Within PBEsol, the band of the antisymmetric Hf-Cl stretch of Cl bonded to Hf (one mode per cell) at the reacting site before the step O-H* + O-HfCl3* → (O)2HfCl2* + HCl (earlier: HfCl4 binds at O-H and loses Cl as HCl) on amorphous SiO2 with a surface OH density of 4.1 nm⁻² (A_cell = 1.5 nm²) (remark: not checked against measurements; one small patch, and a learned potential made the glass; less sure, as it couples to atoms that were held; rough, from few k-points) is found to have an IR intensity per cell summed over both in-plane directions of 35 km/mol.